Computed values

* Sn₃HfS₂Se₆ (space group Pm, monoclinic), Te-on-S substitution (TeS) (next to 3 Sn), 1-in-8 replacement: PET-OMat-S+D3(BJ) (machine-learned potential) substitution energy 0.68 eV
* Bi2Te3-type In₂Te₃, Sc-on-In substitution (ScIn), 1-in-14 replacement: rVV10 substitution energy -1.99 eV